According to DFT (r2SCAN), ordered Mg₀.₇₅Zn₀.₂₅ in Pm3̄m has a density of states within about 0.2 eV of the Fermi level of 0.377 states/eV per atom and a mean Fermi velocity of 11.15 10⁵ m/s.